{"formula": "MoCuAl2", "sg": "P4/mmm", "case": "-1.2% biaxial strain in the (100) plane", "xc": "rSCAN", "cell volume per atom [Å^3/atom]": 13.8}
{"formula": "NiAs-type CrS", "case": "on the lattice of NbS", "xc": "PBEsol+DMFT", "calculated band gap [eV]": 0.00}
{"formula": "alpha-rhombohedral B", "case": "+2.4% biaxial strain in the (11-20) plane", "xc": "HSE06 hybrid DFT", "me* [m_e]": 0.58, "experimental value": "unstrained B (β-rhombohedral, R-3m): electron mass = 4.5 m_e"}
{"formula": "tetragonal RbNa₂VO₄", "sg": "I4̄2m", "xc": "PET-MAD-S 1.6 (machine-learned potential)", "polycrystalline shear modulus in the Voigt-Reuss-Hill approximation [GPa]": 21.46, "VRH-averaged elastic modulus E [GPa]": 55.86, "C11 [GPa]": 100.1, "C12 [GPa]": 30.79, "C13 [GPa]": 29.89, "C33 [GPa]": 56.71}
{"formula": "trigonal ordered AgIn₀.₅Ga₀.₅O₂", "sg": "P3̄m1", "xc": "M06-HF", "onset of the high-absorption region (α ≥ 10/μm) [eV]": 11.67, "reflectivity R(λ = 589 nm) [%]": 6.638, "n at 589 nm": 1.694, "extinction coefficient k at 589 nm": 0.000, "n at 193 nm": 1.788, "extinction coefficient k at 193 nm": 0.000}
{"formula": "hexagonal Pd₅Pt", "sg": "P6̄2m", "xc": "HSE06 hybrid DFT", "calculated band gap [eV]": 0.00}
{"formula": "trigonal MgCd₂Zn₃S₆", "sg": "P3m1", "case": "P3m1 order with 7% unlike pairs", "xc": "PET-MAD-S 1.6+D3(BJ) (machine-learned potential)", "ΔHf [eV per atom]": -1.08}
{"formula": "trigonal HfSnS₃Te", "sg": "P3m1", "xc": "vdW-DF-C09", "calculated band gap [eV]": 0.00}